A sheet of Nb3S3Te2Se was studied in PBEsol (remark: doubtful: the cell and its end members may not have kept one structure), where its energy of mixing from NbSSe and NbSTe as such sheets equals -4.433 meV/atom.